First-principles data

| Crystal | Space group | System | Functional | Remark | Defect formation energy [eV] |
|---|---|---|---|---|---|
| Ti5HfC3 | C2/m, monoclinic | neutral missing titanium atom (site 3 of 4), pure-element reservoirs, 36-atom supercell | PET-OMAD-S (machine-learned potential) | - | 4.80 |
| FeZrBa2O6 | I4/mmm, tetragonal | neutral missing oxygen atom, pure-element reservoirs, 30-atom supercell | PBEsol | doubtful: the cell isn't fully relaxed | 4.13 |
| AgRbI2 | I-4m2, tetragonal | neutral missing silver atom, pure-element reservoirs, 36-atom supercell | PBEsol | - | 0.93 |
| Rb2Si2Se5 | C2/c, monoclinic | neutral missing selenium atom (site 6 of 6), pure-element reservoirs, 36-atom supercell | HSE06 | - | 1.46 |
| GaIn5P6 | Cm, monoclinic | neutral missing phosphorus atom (site 4 of 6), pure-element reservoirs, 36-atom supercell | HSE06 | doubtful: it includes the strain energy of another functional's geometry | 3.29 |
| Al4Au3MgSr2 | P-4m2, tetragonal | neutral missing gold atom (4-fold site), pure-element reservoirs, 30-atom supercell | r²SCAN+D3(BJ)-ATM | - | 2.65 |
| Cd2P2O7 | P-1, triclinic | neutral missing oxygen atom (site 5 of 7), pure-element reservoirs, 44-atom supercell | SevenNet-l3i5 (machine-learned potential) | - | 4.31 |
| In4CdMgO8 | R3m, rhombohedral | neutral interstitial indium, pure-element reservoirs, 28-atom supercell | MACE-MPA-0 (machine-learned potential) | - | 3.49 |